Computed values

- Li8 S1 Se3 in Pm-3m, no. 221: revPBE (remark: doubtful: it includes the strain energy of another functional's geometry) energy of mixing from Li2S and Li2Se in the Fm-3m structure 5.092 meV/atom